{"formula": "hexagonal Ru₃Rh", "sg": "P6₃/mmc, hexagonal", "xc": "r²SCAN", "ħω_p [eV]": 7.50, "root-mean-square Fermi velocity [×10⁵ m/s]": 5.90, "ρ0 × λ [×10⁻¹⁶ Ω m²]": 5.44, "minimum unscreened plasma frequency [eV]": 7.22, "Drude plasma energy (maximum over directions) [eV]": 8.04, "ρ0λ along the best axis [×10⁻¹⁶ Ω m²]": 4.54}
{"formula": "triclinic Sr₁₃Mg₂", "sg": "P1̄, triclinic", "xc": "r²SCAN", "ħω_p [eV]": 1.27, "root-mean-square Fermi velocity [×10⁵ m/s]": 1.94, "ρ0 × λ [×10⁻¹⁶ Ω m²]": 67.5, "minimum unscreened plasma frequency [eV]": 1.11, "Drude plasma energy (maximum over directions) [eV]": 1.46, "ρ0λ along the best axis [×10⁻¹⁶ Ω m²]": 54.1}
{"formula": "BaCuS2", "sg": "P4/nmm", "xc": "r²SCAN", "ħω_p [eV]": 3.35, "root-mean-square Fermi velocity [×10⁵ m/s]": 4.85, "ρ0 × λ [×10⁻¹⁶ Ω m²]": 23.5, "minimum unscreened plasma frequency [eV]": 1.40, "Drude plasma energy (maximum over directions) [eV]": 3.98, "ρ0λ along the best axis [×10⁻¹⁶ Ω m²]": 17.7}
{"formula": "monoclinic Ta₈WMo₂", "sg": "C2/m, monoclinic", "xc": "r²SCAN", "ħω_p [eV]": 5.41, "root-mean-square Fermi velocity [×10⁵ m/s]": 4.80, "ρ0 × λ [×10⁻¹⁶ Ω m²]": 8.83, "minimum unscreened plasma frequency [eV]": 5.21, "Drude plasma energy (maximum over directions) [eV]": 5.74, "ρ0λ along the best axis [×10⁻¹⁶ Ω m²]": 8.18}
{"formula": "orthorhombic Ni₁₄PtAu", "sg": "Amm2, orthorhombic", "xc": "r²SCAN", "ħω_p [eV]": 5.46, "root-mean-square Fermi velocity [×10⁵ m/s]": 3.87, "ρ0 × λ [×10⁻¹⁶ Ω m²]": 8.62, "minimum unscreened plasma frequency [eV]": 4.84, "Drude plasma energy (maximum over directions) [eV]": 5.91, "ρ0λ along the best axis [×10⁻¹⁶ Ω m²]": 7.41}
{"formula": "hexagonal V₄AuGaC₂", "sg": "P6̄m2, hexagonal", "xc": "r²SCAN", "ħω_p [eV]": 3.30, "root-mean-square Fermi velocity [×10⁵ m/s]": 3.32, "ρ0 × λ [×10⁻¹⁶ Ω m²]": 15.7, "minimum unscreened plasma frequency [eV]": 2.11, "Drude plasma energy (maximum over directions) [eV]": 3.75, "ρ0λ along the best axis [×10⁻¹⁶ Ω m²]": 12.1}
{"formula": "tetragonal Zr₂MnIr", "sg": "P4/mmm, tetragonal", "xc": "r²SCAN", "ħω_p [eV]": 5.28, "root-mean-square Fermi velocity [×10⁵ m/s]": 4.84, "ρ0 × λ [×10⁻¹⁶ Ω m²]": 9.03, "minimum unscreened plasma frequency [eV]": 5.19, "Drude plasma energy (maximum over directions) [eV]": 5.45, "ρ0λ along the best axis [×10⁻¹⁶ Ω m²]": 8.43}
{"formula": "Sr3Pd3In", "sg": "Cmcm", "xc": "r²SCAN", "ħω_p [eV]": 2.77, "root-mean-square Fermi velocity [×10⁵ m/s]": 3.89, "ρ0 × λ [×10⁻¹⁶ Ω m²]": 27.6, "minimum unscreened plasma frequency [eV]": 1.90, "Drude plasma energy (maximum over directions) [eV]": 3.55, "ρ0λ along the best axis [×10⁻¹⁶ Ω m²]": 19.6}